compound	symmetry	case	method	remark	result
tetragonal CuO (cupric oxide)	#131	P_O defect, 12.5% P doping	r²SCAN	-	DOS within ~0.4 eV of EF 0.464 states/eV per atom
orthorhombic Mn2Co3NiAu2N	#42	-	SevenNet-l3i5 (machine-learned potential)	-	max. Γ phonon freq. (computed cell) 720.8 cm-1; energy relative to the composition-weighted average of Mn2Ni4Au2N and Mn2Co4Au2N in their I4/mmm forms 8.822 meV per atom
monoclinic Ca2NbN3	#15	(001) facet, 5.3 Å thick	LDA	doubtful: it includes the strain energy of another functional's geometry	surface energy γ 1.57 J/m2
orthorhombic Sc4PdGa3	#25	Va_Ga^{0} defect (site 3 of 3), 32-site supercell, all Δμ = 0 relative to the elemental phases	HSE	doubtful: it includes the strain energy of another functional's geometry	formation energy 2.13 eV